DFT results

Q: What does GAM give for Cr5Ir [P4/mmm, #123] (under biaxial strain of -1% in the (100) plane) (remark: doubtful: the run may have ended in a false, metastable or unconverged electronic or spin state)?
A: The net magnetization is 0.42 μB/atom.